* MnNbO4 [I-4m2]: r²SCAN cell volume per atom 12.2 Å³ per atom
* TiMnAs [P-62m]: r²SCAN cell volume per atom 14.7 Å³ per atom
* CaFeSiO5 [C2/c]: r²SCAN cell volume per atom 11.0 Å³ per atom
* SrYb₃O₄ [Pm-3m]: r²SCAN cell volume per atom 14.5 Å³ per atom